Simulation summary

a single zirconium adatom at a close-packed step of Ir(100) was studied in transition-state theory on PBEsol with r2SCAN+rVV10's prefactor (remark: the same calculation in r2SCAN+rVV10 missed its lab check on barriers; the prefactor is assumed, and may be tenfold off), where its interlayer mass-transport rate per path, exchange mechanism, downward, at 25 °C equals 1.8e-15 s⁻¹, its interlayer mass-transport rate per path, exchange mechanism, downward, at 100 °C equals 5.2e-10 s⁻¹, its interlayer mass-transport rate per path, exchange mechanism, downward, at 250 °C equals 0.00086 s⁻¹ and its interlayer mass-transport rate per path, exchange mechanism, downward, at 400 °C equals 2.4 s⁻¹.